Computed values

At the PBEsol ΔSCF on r2SCAN+rVV10 geometries level, an Al atom (bonded to 3 O and Al of the surface) of the adsorbed product of the step O-H* + (O)2AlCl* → (O)3Al* + HCl (earlier: AlCl3 monomer binds at O-H and loses Cl as HCl, then the grafted group loses Cl as HCl to another O-H) on hydroxylated α-Al2O3(0001), with 15.3 bridging OH per nm² (coverage 0.73 per nm²) (remark: its lab check passed, but had no case like this; the product may have lower forms) shows a binding energy offset of the aluminum 2p3/2 photoemission peak from the substrate's own peak of -0.05 eV. At the r2SCAN ΔSCF on r2SCAN+rVV10 geometries level, a surface Al atom (bonded to 3 N, and to C of the adsorbate; 0.1 Å below the adsorbate-free surface's top heavy atom) beside reacted SiMe4 (split into C3H9Si (on Al and N) and CH3 (on Al)) on clean AlN(10-10) (coverage 1.08 per nm²) (remark: its lab check passed, but had no case like this; other products may be lower) shows a binding energy offset of the aluminum 2p3/2 photoemission peak from the substrate's own peak of 0.70 eV, an Al 2p3/2 BE shift from the substrate line (initial-state part only) of 0.54 eV and a final-state relaxation term in BE(Al 2p3/2) − BE(substrate Al 2p3/2) of 0.16 eV. At the PBEsol ΔSCF on r2SCAN+rVV10 geometries level, an Al atom (in C2H6Al; bonded to 2 C, and to 2 Ru of the surface) of reacted AlHMe2 (split into C2H6Al (on Ru) and H (on Ru)) on clean RuAl(110) (coverage 1.00 per nm²) (remark: not checked against measurements; other products may be lower) shows a core-level Al 2p3/2 binding-energy shift (relative to Al bonded to H and 2 C in gaseous AlHMe2, after adding the adsorbate-free surface's work function) of -2.32 eV. According to PBEsol ΔSCF on r2SCAN+rVV10 geometries, a surface Al atom (bonded to 6 Ni and 2 Al, and to F of the adsorbate; 0.3 Å above the adsorbate-free surface's top heavy atom) beside adsorbed atomic F on clean NiAl(110) (coverage 1.08 per nm²) (remark: its lab check passed, but had no case like this) has a binding energy offset of the aluminum 2p3/2 photoemission peak from the substrate's own peak of 0.16 eV.